{"compound": "PbZn2S2Se", "space_group": "P3m1", "method": "PET-MAD-S 1.6 (machine-learned potential)", "volume [Å³ per atom]": 25.0}
{"compound": "Re3B", "space_group": "Cmcm", "system": "at 5 GPa", "method": "DFT (PBEsol)", "density of states within about 0.2 eV of the Fermi level [states/eV per atom]": 0.538}